{"compound": "BaPdZn2", "space_group": "R3m, No. 160", "method": "DFT-r2SCAN", "volume [Å³/atom]": 24.3}
{"compound": "NbVMo2", "space_group": "Fm-3m", "method": "DFT-PBEsol", "density of states within about 0.2 eV of the Fermi level [states/eV per atom]": 0.664, "mean Fermi velocity [10⁵ m/s]": 6.853, "shear modulus (Hill average) [GPa]": 82.92, "Young's modulus (Hill average) [GPa]": 222.7, "elastic constant C11 [GPa]": 400.1, "elastic constant C12 [GPa]": 153.7}
{"compound": "rhombohedral perovskite CsGeBr3", "method": "WC", "remark": "doubtful", "volume [Å³/atom]": 32.9}
{"compound": "Hf3ZrV2N6", "space_group": "P-6m2, No. 187", "method": "DFT-HSE06", "remark": "doubtful: it includes the strain energy of another functional's geometry", "formation energy [eV/atom]": -1.39}